WO2 (P21/c) | PBEsol | electronic density of states near the Fermi level (within about 0.4 eV): 0.213 states/eV per atom
VRuCoPt (P-1, #2) | PBEsol | electronic density of states near the Fermi level (within about 0.4 eV): 0.845 states/eV per atom
CaMg2Zn3 (P4/mmm, #123) | r²SCAN+SOC | electronic density of states near the Fermi level (within about 0.4 eV): 0.362 states/eV per atom
Ti4S5Te3 (P3m1, #156) | LDA | electronic density of states near the Fermi level (within about 0.4 eV): 0.501 states/eV per atom
Ag4Sn (I4/m) | r2SCAN | electronic density of states near the Fermi level (within about 0.4 eV): 0.265 states/eV per atom
TiSn3S6Te2 (P3m1), -3% uniaxial strain along [11-20] | r²SCAN+SOC | electronic density of states near the Fermi level (within about 0.4 eV): 0.260 states/eV per atom
Ag8CuNi (Cmmm, #65) | r²SCAN-L | electronic density of states near the Fermi level (within about 0.4 eV): 0.353 states/eV per atom
La6Tl4AlGa (C2/m, #12) | PBEsol+D3(BJ) | electronic density of states near the Fermi level (within about 0.4 eV): 0.851 states/eV per atom
Sc4TiNbIn6 (I4/mmm) | PBEsol+SOC | electronic density of states near the Fermi level (within about 0.4 eV): 0.847 states/eV per atom | highest spin magnetic moment among all atomic sites: 0.000 Bohr magnetons
CaPd3Au2 (Cmmm, #65) | r²SCAN+SOC | electronic density of states near the Fermi level (within about 0.4 eV): 0.531 states/eV per atom
CoPtNi2 (F222) | PBEsol | electronic density of states near the Fermi level (within about 0.4 eV): 1.304 states/eV per atom | spin polarization around the Fermi energy: -50.66 % | highest spin magnetic moment among all atomic sites: 1.800 Bohr magnetons
Mn5NiSn2N2 (I4/mmm, #139) | WC | electronic density of states near the Fermi level (within about 0.4 eV): 0.855 states/eV per atom | spin polarization around the Fermi energy: -21.74 % | highest spin magnetic moment among all atomic sites: 3.070 Bohr magnetons
LiMgLaPd2 (F222) | r2SCAN | electronic density of states near the Fermi level (within about 0.4 eV): 0.436 states/eV per atom | highest zone-center phonon frequency of the computed cell: 381.8 cm^-1 | Mg2LaPd2–Li2LaPd2 mixing energy (I4/mmm endmembers as reference): -15.57 meV/atom
La6AsP3Se2 (C2, #5), biaxial ε∥ = +0.8%, (100) plane | PBEsol | electronic density of states near the Fermi level (within about 0.4 eV): 0.343 states/eV per atom | strain energy per atom: 1.250 meV/atom | average in-plane normal stress (+ tensile, − compressive): 0.918 GPa
Pb4S3SeTe4 (P3m1) | r²SCAN+rVV10 | electronic density of states near the Fermi level (within about 0.4 eV): 0.663 states/eV per atom
Al3PNSb (P3m1, #156) | LDA | electronic density of states near the Fermi level (within about 0.4 eV): 0.202 states/eV per atom